Simulation summary

Calculations on the reaction O-H* + HfCpCl3 → O-Hf(C5H5)Cl2* + HCl (HfCpCl3 = trichloro(cyclopentadienyl)hafnium) at a full inhibitor layer of (dimethylamino)trimethylsilane (bound by SiMe3(NMe2) + H* → SiC3H9* + C2H7N; 2.8 per nm²) on amorphous SiO2 with 4.1×10¹⁴ OH/cm² (1.45 nm² cell, gas at 10 Pa) with transition-state theory on r2SCAN+rVV10 (remark: not checked against measurements; one patch of a glass that a learned potential made; the slab has a lower form; with estimated vibrations) yield a common logarithm of the net per-site reaction rate in s⁻¹ at 150 °C, competition from other reactions ignored of -20.8, a common logarithm of the net per-site reaction rate in s⁻¹ at 250 °C, competition from other reactions ignored of -17.4 and a common logarithm of the net per-site reaction rate in s⁻¹ at 350 °C, competition from other reactions ignored of -15.0.
Calculations on the reaction Hf(NO3)4 → HfN4O12* (with its ring open) at a full inhibitor layer of bis(dimethylamino)dimethylsilane (bound by SiMe2(NMe2)2 → SiC4H12N* + C2H6N*; 1.3 per nm²) on clean (110) facet of W (1.48 nm² cell, gas at 10 Pa) with transition-state theory on rev-vdW-DF2//r2SCAN+rVV10 (remark: not checked against measurements; a product has no bond to the surface, and might desorb; other bonds change too; the adsorbed precursor is ionized, so this holds only at about one per cell; with estimated vibrations) yield a common logarithm of the net per-site reaction rate in s⁻¹ at 150 °C, competition from other reactions ignored of 4.1, a common logarithm of the net per-site reaction rate in s⁻¹ at 250 °C, competition from other reactions ignored of 4.0 and a common logarithm of the net per-site reaction rate in s⁻¹ at 350 °C, competition from other reactions ignored of 4.0.
Calculations on the reaction N-H* + Ru(C6H6)(chd) → N-Ru(C6H6)(chd·H)* (Ru(C6H6)(chd) = (benzene)(1,3-cyclohexadiene)ruthenium) at a full inhibitor layer of acetylacetone (enol) (bound by Hacac + NH2* → C5H7O2* + NH3; 3.4 per nm²) on non-crystalline Si3N4 with 4.3 surface NH2 and 4.3 surface NH per square nanometer (1.16 nm² cell, gas at 10 Pa) with transition-state theory on rev-vdW-DF2//r2SCAN+rVV10 (remark: not checked against measurements; from a constrained structure, not a true saddle; its edge-sharing tetrahedra may be unusually reactive; one patch of a glass that a learned potential made; the final products' energy is unknown; the slab has a lower form; with estimated vibrations) yield a common logarithm of the net per-site reaction rate in s⁻¹ at 150 °C, competition from other reactions ignored of -67.9, a common logarithm of the net per-site reaction rate in s⁻¹ at 250 °C, competition from other reactions ignored of -55.1 and a common logarithm of the net per-site reaction rate in s⁻¹ at 350 °C, competition from other reactions ignored of -46.3.
With transition-state theory on rev-vdW-DF2//r2SCAN+rVV10, we obtain for the reaction MoCl5 → MoCl4* + Cl* at a full inhibitor layer of hexafluoroacetylacetone (enol) (bound by Hhfac + OH* → C5HO2F6* + H2O; 2.7 per nm²), less one molecule per cell, on amorphous Al2O3 with 7.2×10¹⁴ OH/cm² (1.11 nm² cell, gas at 10 Pa) (remark: not checked against measurements; in the adsorbed product the ligand only bridges to the surface; one patch of a glass that a learned potential made; the product can fall back, so it assumes a further step that takes 1 s; the slab has a lower form; with estimated vibrations) a common logarithm of the net per-site reaction rate in s⁻¹ at 250 °C, competition from other reactions ignored of -13.8, a common logarithm of the net per-site reaction rate in s⁻¹ at 400 °C, competition from other reactions ignored of -13.8 and a common logarithm of the net per-site reaction rate in s⁻¹ at 550 °C, competition from other reactions ignored of -13.8.
With transition-state theory on HSE06-D3(BJ)//r2SCAN+rVV10, we obtain for the reaction O-H* + HfCp(NMe2)3 → O-Hf(C5H5)(NMe2)2* + HNMe2 (HfCp(NMe2)3 = (cyclopentadienyl)tris(dimethylamido)hafnium) at a full inhibitor layer of CF3COOH (bound by CF3COOH + OH* → C2O2F3* + H2O; 4.2 per nm²) on amorphous HfO2 with 6.7 OH per nm² (1.19 nm² cell, gas at 10 Pa) (remark: not checked against measurements; a surface atom is drawn up, over an unknown barrier; an unconfirmed saddle; one patch of a glass that a learned potential made; with estimated vibrations) a common logarithm of the net per-site reaction rate in s⁻¹ at 150 °C, competition from other reactions ignored of -18.1, a common logarithm of the net per-site reaction rate in s⁻¹ at 250 °C, competition from other reactions ignored of -15.6 and a common logarithm of the net per-site reaction rate in s⁻¹ at 350 °C, competition from other reactions ignored of -13.8.
Calculations on the reaction [C4H9O3P]H* + RuO4 → [C4H9O3P]RuO3(OH)* at a full inhibitor layer of butylphosphonic acid (bound by BuPO3H2 → PC4H10O3* + ½ H2; 5.4 per nm²), less one molecule per cell, on clean (111) facet of Cu (1.48 nm² cell, gas at 10 Pa) with transition-state theory on rev-vdW-DF2//r2SCAN+rVV10 (remark: not checked against measurements; from a constrained structure, not a true saddle; its electronic state is in doubt; the adsorbed precursor is ionized, so this holds only at about one per cell; the rate leaves out the wait in a deeper state, so may be far too fast; the reference layer relaxed to a lower form; the top may be a constrained point on the way into the layer; with estimated vibrations) yield a common logarithm of the net per-site reaction rate in s⁻¹ at 150 °C, competition from other reactions ignored of -3.5, a common logarithm of the net per-site reaction rate in s⁻¹ at 250 °C, competition from other reactions ignored of -3.1 and a common logarithm of the net per-site reaction rate in s⁻¹ at 350 °C, competition from other reactions ignored of -4.3.
Calculations on the reaction AlMe2(OiPr) → AlMe(OiPr)* + Me* (AlMe2(OiPr) = isopropoxodimethylaluminium) at a full inhibitor layer of (dimethylamino)trimethylsilane (bound by SiMe3(NMe2) → SiC5H14N* + ½ H2; 1.9 per nm²) on clean (0001) facet of Ru (1.57 nm² cell, gas at 10 Pa) with transition-state theory on optB88-vdW//r2SCAN+rVV10 (remark: not checked against measurements; from a constrained structure, not a true saddle; the inhibitors move aside, over an unknown barrier; the product can fall back, so it assumes a further step that takes 1 s; the top may be a constrained point on the way into the layer; with estimated vibrations) yield a common logarithm of the net per-site reaction rate in s⁻¹ at 150 °C, competition from other reactions ignored of -1.9, a common logarithm of the net per-site reaction rate in s⁻¹ at 250 °C, competition from other reactions ignored of -3.0 and a common logarithm of the net per-site reaction rate in s⁻¹ at 350 °C, competition from other reactions ignored of -5.0.
Calculations on the reaction O-H* + Ru(tmm)(CO)3 → O-Ru(CO)3(tmm·H)* (Ru(tmm)(CO)3 = tricarbonyl(trimethylenemethane)ruthenium) at a full inhibitor layer of (dimethylamino)trimethylsilane (bound by SiMe3(NMe2) + H* → SiC3H9* + C2H7N; 2.7 per nm²), less one molecule per cell, on amorphous WO3 with 4.1 OH per nm² (a model of tungsten's native oxide) (1.46 nm² cell, gas at 10 Pa) with transition-state theory on optB88-vdW//r2SCAN+rVV10 (remark: not checked against measurements; a higher saddle may lie on the way; no saddle was found; one patch of a glass that a learned potential made; the product can fall back, so it assumes a further step that takes 1 s; the products lie above the transition state; with estimated vibrations) yield a common logarithm of the net per-site reaction rate in s⁻¹ at 150 °C, competition from other reactions ignored of -27.0, a common logarithm of the net per-site reaction rate in s⁻¹ at 250 °C, competition from other reactions ignored of -24.5 and a common logarithm of the net per-site reaction rate in s⁻¹ at 350 °C, competition from other reactions ignored of -22.8.